{"formula": "amorphous InGaZnO4 generated with a cooling rate of 3 K/ps", "case": "Zn atom (bonded to 3 O; to 4 O without the defect; 1.64 Å from the defect) at an O vacancy (charge 0; the missing O was bonded to 2 In and 1 Zn; nearest metals Zn at 1.6 Å, In at 1.9 Å, In at 1.9 Å, Ga at 3.3 Å and Zn at 3.6 Å)", "xc": "r2SCAN", "remark": "such values missed their lab check; a learned potential made the glass", "⁶⁷Zn NQCC (C_Q) [MHz]": 17.6, "asymmetry parameter of the nuclear quadrupole interaction": 0.35}